crystal, system, functional, lattice constant a [Å], lattice constant c [Å], mean distance from the doped site to its 4 nearest neighbours [Å], change in volume per atom [%]
15R-carborundum, "boron at the carbon position (B(C)) (site 2 of 5), 1 out of 20", DFT-PBE, 3.100, 38.22, 1.956, 1.103